Calculated properties

Formula	System	Functional	Vertical ionization energy [eV]
gaseous ZnMe(iPr)	name: isopropyl(methyl)zinc	PBE0-D3(BJ)//ωB97X-D3(BJ)	8.41